crystal; space group; system; functional; result; measured
Ta3C2; P-3m1; (0001) surface, slab: large; DFT-r2SCAN; adsorption energy of F by r2SCAN -2.021 eV; -
Pd2AgBi; No. 51; -; r2SCAN+rVV10; "density 12.30 g/cm³; cohesive energy 3.80 eV/atom; states at Fermi level 0.40 per eV per atom"; -
B2 ScRh(110) slab; -; slab: large; the study of adsorption in HSE06+D4 (starting from r2SCAN's structures); adsorption energy of CO by HSE06+D4 -2.29 eV; -
alpha-boron; No. 166; -; DFT-r2SCAN; "shear modulus 210 GPa; Young's modulus 476 GPa"; "B (phase not stated): Young's modulus = 400 GPa; B (β-rhombohedral (R-105), R-3m): shear modulus = 203 GPa (sound velocity)"
Ca2CoNbO6; No. 14; -; r2SCAN+U; bulk modulus 192 GPa; -
InVCl3; No. 148; -; DFT-HSE06; "calculated least direct gap 2.73 eV; calculated band gap with spin-orbit coupling 2.68 eV"; -
Cd4TeS3; R3m; -; the study of doping limits (r2SCAN+rVV10, against HSE06's band edges); "n-type doping limit below the conduction-band bottom -0.53 eV; p-type doping limit above the valence-band top -0.72 eV; lower doping limit -0.72 eV"; -
Ca2FeRuSi2; No. 115; -; r2SCAN+rVV10; net magnetic moment 0.00 μB/atom; -
BiGaTe2; R3m; -; DFT-r2SCAN; "shear modulus 9 GPa; Young's modulus 23 GPa"; -
LaSi (lanthanum monosilicide); No. 63; -; DFT-r2SCAN; bulk modulus 66 GPa; -
ZnIn2SnO6; No. 73; -; G0W0 from r2SCAN, before the exciton; calculated band gap by G0W0, before the exciton 3.04 eV; -
Mn3Ge5; No. 118; -; DFT-r2SCAN; formation energy 0.04 eV/atom; -